First-principles data

- (110) tetragonal Nb5W4 surface in I4/mmm, #139, 13.7 Å film: r2SCAN+SOC (remark: doubtful: it includes the strain energy of another functional's geometry) specific surface energy 2.7 J/m^2
- (100) orthorhombic MnFe3Co surface in Imm2, #44, 4.8 Å film: PBEsol (remark: doubtful: the cells may differ in a second way, such as a distortion that only some of them made, so their differences needn't come from the stated change) specific surface energy 3.2 J/m^2